Computed values

Mo replacing Si at the (211) twin in C11b-structured WSi$_{2}$, one solute atom per 0.85 nm² by GGA-PBEsol (remark: not checked against measurements) => segregation energy from a substitutional site in bulk WSi2 (negative if bound) (most stable site) -3.23 eV